We ran hybrid DFT (HSE06) on a vacancy of S in free-standing monolayer PdS2 (pentagonal) (remark: a hybrid suits the metal reservoir poorly; not checked against measurements) and found that its formation energy in the 0 charge state from α-S is 2.28 eV, its formation energy of the neutral defect under S-rich conditions is 2.28 eV and its formation energy of the neutral defect under Pd-rich conditions is 1.64 eV. When a double S vacancy on adjacent sites of the same plane in free-standing monolayer 1T-ZrS2 is calculated with r²SCAN+rVV10 (remark: depends on the cell's size; not checked against measurements), the formation energy in the 0 charge state from α-S is 6.77 eV, the formation energy of the neutral defect under Zr-rich conditions is 1.58 eV and the formation energy of the neutral defect under S-rich conditions is 6.77 eV. We ran r²SCAN+rVV10 on Ni_W in free-standing monolayer 2H-WS2 (remark: a lower bound, as the guest's own compounds aren't counted; not checked against measurements) and found that its ΔE_f, neutral charge state, W-rich, Ni supplied by fcc Ni is 4.44 eV and its ΔE_f, neutral charge state, S-rich, Ni supplied by fcc Ni is 1.89 eV. We ran hybrid DFT (HSE06) on Ta substituting for Pt in free-standing monolayer 1T-PtSe2 (remark: a hybrid suits the metal reservoir poorly; a lower bound, as the guest's own compounds aren't counted; not checked against measurements) and found that its formation energy at q = 0 under platinum-rich conditions with body-centered cubic tantalum as the Ta source is -0.34 eV and its formation energy at q = 0 under selenium-rich conditions with body-centered cubic tantalum as the Ta source is -1.89 eV. When H on S's site in free-standing monolayer 1T-HfS2 is calculated with hybrid DFT (HSE06) (remark: depends on the cell's size; not checked against measurements), the formation energy for q = 0, chemical potentials from H2 gas and α-S is 2.87 eV. We ran rev-vdW-DF2 on NO-for-S substitution in a suspended 2H-MoS2 monolayer (remark: the same atoms are lower as another defect; not checked against measurements) and found that its formation energy when neutral (from N2 gas, O2 gas and α-S) is 1.15 eV. We ran r²SCAN+rVV10 on vanadium on W's site in free-standing monolayer WSe2 (2H) under 2% biaxial compression (remark: a lower bound, as the guest's own compounds aren't counted; not checked against measurements) and found that its formation energy at q = 0 under tungsten-rich conditions with body-centered cubic vanadium as the V source is -0.31 eV and its formation energy at q = 0 under selenium-rich conditions with body-centered cubic vanadium as the V source is -1.89 eV. When substitutional defect Bi_Ga in an unsupported GaS sheet one monolayer thick is calculated with rev-vdW-DF2 (remark: not checked against measurements), the E_f^0 referenced to solid bismuth and solid gallium is 2.30 eV. We ran rev-vdW-DF2 on substitutional defect F_Se in an unsupported InSe sheet one monolayer thick (remark: its spin or shape changed in this method; a lower bound, as the guest's own compounds aren't counted; not checked against measurements) and found that its defect formation energy in the neutral charge state, In-rich limit, F2 gas as the F reservoir is -2.34 eV and its defect formation energy in the neutral charge state, Se-rich limit, F2 gas as the F reservoir is -1.45 eV. We ran rev-vdW-DF2 on an adatom of Cl on free-standing monolayer GaSe (remark: not checked against measurements) and found that its neutral-state formation energy with gaseous Cl2 as the reference phase is 0.14 eV. When Re on Mo's site beside a vacancy of Se in free-standing monolayer 2H-MoSe2 is calculated with hybrid DFT (HSE06) (remark: a hybrid suits the metal reservoir poorly; not checked against measurements), the formation energy when neutral (from hcp Re, bcc Mo and solid Se) is 3.83 eV. When monolayer phosphorene (free-standing) containing Sn_P is calculated with rev-vdW-DF2 (remark: depends on the cell's size; not checked against measurements), the formation energy when neutral (from α-Sn and black P) is 0.82 eV and the formation energy when neutral (with P from the monolayer itself and the rest from the elements) is 0.92 eV. We ran hybrid DFT (HSE06) on a vacancy of Sn beside a vacancy of S in free-standing monolayer 1T-SnS2 (remark: depends on the cell's size; not checked against measurements) and found that its formation energy when neutral (from α-Sn and α-S) is 4.05 eV, its formation energy of the neutral defect under Sn-rich conditions is 3.37 eV and its formation energy of the neutral defect under S-rich conditions is 2.69 eV. When substitutional defect Br_Te in an unsupported GaTe sheet one monolayer thick is calculated with r²SCAN+rVV10 (remark: a lower bound, as the guest's own compounds aren't counted; not checked against measurements), the E_form (neutral, Ga-rich, solid Br reservoir) is 0.06 eV and the E_form (neutral, Te-rich, solid Br reservoir) is 0.77 eV. We ran rev-vdW-DF2 on P on S's site in free-standing monolayer 1T-PtS2 (remark: not checked against measurements) and found that its formation energy when neutral (from black P and α-S) is 1.07 eV. We ran r²SCAN+rVV10 on substitutional Zn on the B site next to V_N in suspended monolayer h-BN (remark: not checked against measurements) and found that its formation energy when neutral (from hcp Zn, α-B and N2 gas) is 8.08 eV. When interstitial vanadium inside the layer in free-standing monolayer 2H-MoTe2 is calculated with rev-vdW-DF2 (remark: not checked against measurements), the E_f(q = 0), μ_V = μ(bcc V) is 1.03 eV. When N substituting for Se in free-standing monolayer 1T-HfSe2 is calculated with hybrid DFT (HSE06) (remark: depends on the cell's size; not checked against measurements), the formation energy for charge state q = 0, with μ_Se from solid Se and the other species referenced to N2 gas is 1.07 eV. When Pd_Se in free-standing monolayer penta-PdSe2 is calculated with rev-vdW-DF2 (remark: not checked against measurements), the formation energy when neutral (from fcc Pd and solid Se) is 1.95 eV, the formation energy of the neutral defect under Se-rich conditions is 2.33 eV and the formation energy of the neutral defect under Pd-rich conditions is 1.76 eV. We ran r²SCAN+rVV10 on an adatom of Cl on free-standing puckered monolayer SnSe (remark: not checked against measurements) and found that its neutral-state formation energy with gaseous Cl2 as the reference phase is -1.10 eV. We ran rev-vdW-DF2 on a vacancy of S beside a vacancy of S in the same plane in free-standing monolayer SnS (puckered) (remark: the same atoms are lower as another defect; not checked against measurements) and found that its formation energy in the 0 charge state from α-S is 4.01 eV, its formation energy of the neutral defect under Sn-rich conditions is 2.34 eV and its formation energy of the neutral defect under S-rich conditions is 4.01 eV.